First-principles data

Q: What does DFT (r2SCAN) give for Rh replacing W in C40 WSi₂ (substituted fraction x = 1/9)?
A: The energy of substitution is 1.04 eV.

Q: What does MACE-MPA-0 (machine-learned potential) give for Li substituting for Zn (site 2 of 2) in MgZn2O3 (space group P21/m) (1 in 8)?
A: The energy of substitution is -0.80 eV.

Q: What does PET-OMat-S (machine-learned potential) give for Fe substituting for Cu in MoCuAl4 (space group P4/mmm) (1 in 4)?
A: The energy of substitution is 0.62 eV.

Task: estimate the DFT (r2SCAN) result for Ti replacing vanadium in MnV₂O₄ (space group I4₁/amd) (substituted fraction x = 1/8) (remark: not the ground state; doubtful: the reference from which the result counts may be unsound).
Answer: energy of substitution -1.98 eV

Task: estimate the PET-MAD-S 1.6 (machine-learned potential) result for Zr replacing Hf in Ti₂Hf₂MoC₅ (space group R-3m) (substituted fraction x = 1/8).
Answer: energy of substitution 0.14 eV

Task: estimate the r²SCAN+rVV10 result for Sb substituting for Ge in Fe6BGe2 (space group P-62m) (1 in 6) (remark: doubtful: it includes the strain energy of another functional's geometry).
Answer: energy of substitution 1.37 eV

Task: estimate the SevenNet-0 (machine-learned potential) result for Ge replacing Si (5-fold site) in La₂Pt₄CuSi₃ (space group C222) (substituted fraction x = 1/9).
Answer: energy of substitution 0.35 eV

Task: estimate the hybrid DFT (HSE06) result for Gd replacing Y (4-fold site) in Y₃Si₂ (space group P4/mbm) (substituted fraction x = 1/18) (remark: doubtful).
Answer: energy of substitution 0.14 eV

Task: estimate the DFT (r2SCAN) result for Al substituting for Ge (next to 4 Co) in Sr2RuCo3Ge4 (space group C222) (1 in 12).
Answer: energy of substitution 0.60 eV

Task: estimate the PET-OMat-S (machine-learned potential) result for Zn substituting for Pd in PdSn5 (space group Fmmm) (1 in 4).
Answer: energy of substitution 1.10 eV

Task: estimate the DFT-PBEsol result for vanadium replacing Nb (12-fold site) in Nb₅As₄ (space group I4/m) (substituted fraction x = 1/15).
Answer: energy of substitution 0.27 eV

Q: What does SG4 give for Bi replacing Te in AuSbTe₂ (space group Cmmm) (substituted fraction x = 1/16) (remark: doubtful: it includes the strain energy of another functional's geometry)?
A: The energy of substitution is 0.08 eV.

Q: What does hybrid DFT (HSE06) give for Cd replacing In in Zr₆PdIn (space group Pm-3) (substituted fraction x = 1/4)?
A: The energy of substitution is 0.81 eV.

Q: What does r²SCAN+D3(BJ)-ATM give for Se replacing N (site 4 of 6) in SrMoN₃ (space group P1) (substituted fraction x = 1/18)?
A: The energy of substitution is 0.83 eV.

Q: What does MACE-MPA-0 (machine-learned potential) give for Sn replacing Ta (site 2 of 2) in 6R-TaSe₂ (substituted fraction x = 1/8) (remark: doubtful: it includes the strain energy of another functional's geometry)?
A: The energy of substitution is 2.80 eV.

Q: What does DFT-PBEsol give for Ir replacing Pt (site 4 of 4) in Fe₃Pt₅ (space group P2/m) (substituted fraction x = 1/20)?
A: The energy of substitution is 0.44 eV.